compound & symmetry & system & method & electron effective mass [m_e] \\
\hline
BCdH5 & C2/c & lattice parameters set to ZnBH5 values & r²SCAN & 0.61 \\